Computed values

| formula | system | theory | transition-state Ir–C bond length for the bond being broken [Å] | absolute value of the transition-state imaginary frequency, frozen slab [cm^-1] | net atomic Bader charges summed over the adsorbate in the transition state [e] | zero-point energy contribution to the forward activation barrier [eV] |
|---|---|---|---|---|---|---|
| the reaction Ir(acac)(CO)2* → Ir(acac)(CO)* + CO* on Ir(211) precovered with 7.7 CO per nm² | 1.82 nm² cell, acac: acetylacetonate | rev-vdW-DF2 | 2.32 | 136 | -0.10 | -0.01 |